| crystal | space group | theory | result |
|---|---|---|---|
| LaMgRhGe₂ | No. 119 | r²SCAN | unscreened plasma energy of the conduction electrons 3.33 eV; unscreened plasma energy (minimum over polarisation directions) 3.17 eV; lowest plasmon energy 14.85 eV; solar absorptance αs (opaque) 49 %; light transmittance τv of a 10 nm layer 28 %; bandwidth of hyperbolic dispersion 0.00 eV |
| Cs2AuZnO | P21/m | r2SCAN+rVV10 | unscreened plasma energy of the conduction electrons 2.82 eV; unscreened plasma energy (minimum over polarisation directions) 0.15 eV; lowest plasmon energy 2.13 eV; interband transition threshold 1.20 eV; transparency bandwidth above the plasmon resonance 0.03 eV; solar absorptance αs (opaque) 65 % |
| Zr₂AgC | No. 63 | r²SCAN | unscreened plasma energy of the conduction electrons 3.03 eV; unscreened plasma energy (minimum over polarisation directions) 2.49 eV; lowest plasmon energy 14.85 eV; −ε′/ε″ (633 nm) 0.10; solar absorptance αs (opaque) 47 %; light transmittance τv of a 10 nm layer 33 % |
| HoRu₂SiC | No. 63 | r²SCAN | unscreened plasma energy of the conduction electrons 3.48 eV; unscreened plasma energy (minimum over polarisation directions) 2.94 eV; lowest plasmon energy 19.09 eV; solar absorptance αs (opaque) 47 %; light transmittance τv of a 10 nm layer 25 %; bandwidth of hyperbolic dispersion 0.00 eV |